Calculated properties

La3Y3P2As4 (space group C2, #5); HSE (remark: doubtful: it includes the strain energy of another functional's geometry); formation energy referenced to the Immm phases of La3PAs2 and Y3PAs2 24.66 meV atom⁻¹